At the r²SCAN level, bulk SnO2 (P42/mnm) in which H substitutes for 2.08 mol% of the O (dopant density 1.1×10²¹ cm⁻³) (periodic array of neutral dopants, at the undoped r2SCAN lattice, site symmetry mm2) (remark: not checked against measurements) shows a mean nearest-neighbor distance of H of 2.132 Å, a shortest nearest-neighbor distance of H of 2.109 Å, a longest nearest-neighbor distance of H of 2.143 Å, a displacement of H from the lattice site of 0.01 Å and a mean nearest-neighbor distance of the replaced atom in the undoped host of 2.064 Å.
At the r²SCAN level, crystalline InGaZnO4 (R3m) at a substitutional H doping level of 1.4×10²¹/cm³ (O-site fraction 2.78%) (crystal with Ga and Zn in separate layers, periodic array of neutral dopants, site beside 1 Ga and 3 Zn, at the undoped r2SCAN lattice, site symmetry m) (remark: not checked against measurements; the cell's shape limits the site symmetry) shows a mean nearest-neighbor distance of H of 2.090 Å, a shortest nearest-neighbor distance of H of 1.889 Å, a longest nearest-neighbor distance of H of 2.674 Å, a displacement of H from the lattice site of 0.38 Å and a mean nearest-neighbor distance of the replaced atom in the undoped host of 1.988 Å.